Formula  Space group  Case  Theory  Remark  Calculated band gap (at 0% tensile strain) [eV]  Calculated band gap (at 1% tensile strain) [eV]  Calculated band gap (at 2.5% tensile strain) [eV]  Calculated band gap (at 5% tensile strain) [eV]  Calculated band gap (at 7.5% tensile strain) [eV]  Calculated band gap (at 10% tensile strain) [eV]
InP  F-43m  under a constant hydrostatic pressure of 8 GPa, in tension along [111], other stresses relaxed, stress and strain counted from the hydrostatic state  r2SCAN  on a k-mesh that may miss the band edges  1.57  1.50  1.38  1.11  0.78  0.42